Crystal	Space group	System	Theory	Result
Sb2O2(C2O4)	No. 2	spin-restricted	r2SCAN+rVV10	crystal density 4.03 g/cc; energy of cohesion 5.08 eV atom⁻¹
KTl2Fe3O6	P21	-	r2SCAN+rVV10	E_f -1.5 eV atom⁻¹